Calculated properties

HSE06 run on anatase (titania), cobalt substituting for titanium (Co_Ti), charge 0, spin 1/2, about C2v symmetry, nucleus: Co with 6 O at 1.77 to 1.92 Å, part of the defect and with the most spin (remark: transition-metal guests' couplings missed their lab check; a lower, rearranged state exists; the orbital term is left out, and may be large) finished: isotropic ⁵⁹Co hyperfine coupling a = -119 MHz, axial ⁵⁹Co hyperfine coupling b (A∥ = a + 2b) = -182 MHz
PBEsol on HSE06 geometries run on hexagonal gallium(III) nitride, cobalt substituting for gallium (Co_Ga), charge +1, spin 5/2, about C3v symmetry, nucleus: Co with 4 N at 1.90 to 1.91 Å, part of the defect and with the most spin (remark: transition-metal guests' couplings missed their lab check; the orbital term is left out, and may be large) finished: isotropic ⁵⁹Co hyperfine coupling a = -87.6 MHz, axial ⁵⁹Co hyperfine coupling b (A∥ = a + 2b) = 0.79 MHz